First-principles data

* monoclinic ordered CuAlTe$_{1.5}$Se$_{0.5}$ in No. 5: HSE calculated band gap 2.04 eV
* Fe3Zn in Cmmm, (112) surface: r²SCAN work function 4.74 eV
* rhombohedral copper(I) ferrite, temperature: 300: HSE share of the heat-carrying phonons' scattering that is by four-phonon collisions at 300 K by the Boltzmann equation in HSE06 10.5 %, free path beyond which half of the heat is carried at 300 K by the Boltzmann equation in HSE06 125.9 nm
* orthorhombic Cu2 Mg1 Se4 Si1 in No. 31: r²SCAN static dielectric constant 9.0
* cubic Au1 Hg1 Lu2 in No. 225: r²SCAN ratio of the second-greatest to the greatest of the three principal plasma energies 1, share of sunlight that a flat surface absorbs 41 %, transmittance of daylight through a film 10 nm thick 36 %, plasmonic quality −ε1/ε2 at 633 nm 0.00, reflectance at 633 nm 46 %, contrast of the reflectance between polarisations at 633 nm 0 points
* NaYP4O12 in C2/c: r2SCAN+rVV10 volume 12.2 Å³/atom
* tetragonal GaNbO$_4$ (gallium orthoniobate) in No. 109: r2SCAN+U highest vibration at Γ, without the longitudinal shift 843 cm⁻¹, share of the strongest infrared line in the strength of all 26 %, strength of the strongest infrared line 2341 km/mol per formula unit, strength per volume of all the infrared lines 139.88 km/mol per Å³
* tetragonal Nb2 Pd1 in No. 139, (105) surface: r²SCAN work function 3.96 eV
* ThNi2P2 in Pnma: r²SCAN ratio of the second-greatest to the greatest of the three principal plasma energies 0.87, share of sunlight that a flat surface absorbs 49 %, transmittance of daylight through a film 200 nm thick 0.00 %, plasmonic quality −ε1/ε2 at 555 nm 0.00, reflectance at 555 nm 43 %, contrast of the reflectance between polarisations at 555 nm 5 points
* orthorhombic ordered Sn$_{0.875}$Si$_{0.125}$O$_2$ in No. 71: HSE calculated band gap 3.01 eV
* cubic Au1 Li2 Sn1 in No. 216: r²SCAN width of the clear window above the lowest plasmon 0.18 eV, width of the hyperbolic range of photon energy 0.00 eV, chroma C* 51.1, lightness L* 67, redness a* 49, yellowness b* 14
* rhombohedral As1 Bi2 Te1 in No. 166: GGA-PBEsol logarithmic mean energy of the phonons that couple, with spin-orbit coupling 7.7 meV, London penetration depth without defects, with spin-orbit coupling 43 nm, coherence length without defects, with spin-orbit coupling 169 nm, spread of the superconducting gap over the Fermi surface, with spin-orbit coupling 36 %, product of λ and the phonons' mean square energy, with spin-orbit coupling 78 meV²
* cubic Au3 Sb4 Y3 in No. 220, (110) surface: r²SCAN ionization potential 4.57 eV
* Ag2MgSiSe4 in I-42m, (102) surface: DD-RSH-CAM, as a correction to r2SCAN+rVV10 ionisation energy by DD-RSH-CAM 6.42 eV, electron affinity by DD-RSH-CAM 4.08 eV
* KNb3O8 in Cmcm: r²SCAN bulk modulus 68 GPa
* orthorhombic Ga1 Pd2 in No. 62, (101) surface: r²SCAN surface energy 1.51 J/m2
* fingerite (Cu$_{11}$V$_6$O$_{26}$): r2SCAN+U highest vibration at Γ, without the longitudinal shift 959 cm⁻¹, share of the strongest infrared line in the strength of all 12 %, strength of the strongest infrared line 4266 km/mol per formula unit, strength per volume of all the infrared lines 71.61 km/mol per Å³
* stannite CZSiS in No. 121: r2SCANh (remark: without LO-TO splitting) highest zone-center phonon 514 cm-1
* Fe7Si4O16 in P21/c: Meep, on r2SCAN+U with the gap of HSE06 wire-grid extinction ratio at 248 nm 5.4 dB, wire-grid transmittance at 248 nm 76 %
* La3CoZn in P21/m, (10-1) surface: r²SCAN surface energy 0.76 J/m2
* monoclinic Bi3 Nb1 O8 in No. 7: r2SCAN+rVV10 volume 14.0 Å³/atom
* AlSiCN in P3m1: perturbation theory (r2SCAN) electronic permittivity, as AMSET was given it 5.3
* Cd4TeSe3 in R3m: r2SCAN+rVV10 lattice thermal conductivity in its best direction at 300 K by the Boltzmann equation in r2SCAN 3.69 W/(m K)
* tetragonal Hf1 Mg1 N2 in No. 141: r2SCAN+rVV10 magnetic moment 0.00 μB/atom
* rhombohedral Al2 B2 Ba1 O7 in No. 155: r2SCAN0 formation energy -3.12 eV/atom
* HfZrC in C2/m: the Boltzmann equation for a metal (on r2SCAN's electron-phonon coupling, with PBEsol's spin-orbit correction) mean free path of electrons at 300 K in r2SCAN, with any correction for spin-orbit coupling 5.1 nm, phonon-limited resistivity at 300 K 32.22 μΩ cm, resistivity at 300 K of a square wire 8 nm wide in r2SCAN, with any correction for spin-orbit coupling 42.2 μΩ cm, Drude lifetime of the electrons at 300 K in r2SCAN, with any correction for spin-orbit coupling 10.2 fs, ratio of the highest to the lowest resistivity by direction in r2SCAN, with any correction for spin-orbit coupling 1.95, phonon-limited resistivity at 300 K along the best direction in r2SCAN, with any correction for spin-orbit coupling 26.66 μΩ cm
* Ti3NbC in C2/m: phonons alone in r2SCAN, at 300 K mean free path of electrons at 300 K in r2SCAN, with any correction for spin-orbit coupling 1.7 nm, phonon-limited resistivity at 300 K 110.12 μΩ cm
* orthorhombic Cu2 Ge1 S2 Se1 in No. 44: r²SCAN density 4.91 g/cm³, energy above competing phases 2 meV/atom, cohesive energy 3.73 eV/atom, states at Fermi level 0.01 per eV per atom
* monoclinic Br2 O5 Sb4 in No. 14: r²SCAN electronic permittivity by r2SCAN 5.13
* tetragonal Ge2 O1 Sc2 Sr2 in No. 139: r²SCAN shear modulus 49 GPa, Young's modulus 115 GPa
* YMgO in Cmce: r²SCAN contrast of the reflectance between polarisations at 633 nm 48 points, mean ε2 of the transitions between bands from 800 to 2500 nm 43.2, mean absorption of a small sphere in water from 700 to 1350 nm 2.0 μm² per μm³, mean absorption of a small sphere in water from 400 to 700 nm 50.1 μm² per μm³
* rhombohedral Ni5 O8 in No. 166: r2SCAN+U largest atomic moment 1.67 μB, magnetisation 0.00 T, lead of parallel spins over the best other order -106 meV per magnetic atom